{"compound": "(-111) face of bare monoclinic HfO2", "system": "ordered monolayer of the carboxylic acid C13H10O2 (R-COOH → RCOO* + H*, R = biphenyl-4-yl, H* on a surface anion), molecular coverage 4.58 nm⁻², 2 per periodic cell", "method": "rev-vdW-DF2", "remark": "not checked against measurements", "reaction energy per molecule (from the uncoated surface and the gas, negative if favourable) [eV]": -2.71, "reaction energy per area (from the uncoated surface and the gas, negative if favourable) [eV/nm²]": -12.4}
{"compound": "bare α-Al2O3(0001)", "system": "ordered monolayer of the thiol C10H5F17S (R-SH → RS* + H*, R = 1H,1H,2H,2H-perfluorodecyl, H* on a surface anion), 2.04 molecules per nm², 2 per cell", "method": "r2SCAN+rVV10 on rev-vdW-DF2 geometries", "remark": "not checked against measurements; a surface atom has sunk, which raises the work function, and another form may be as low", "reaction energy per molecule (from the uncoated surface and the gas, negative if favourable) [eV]": -2.88}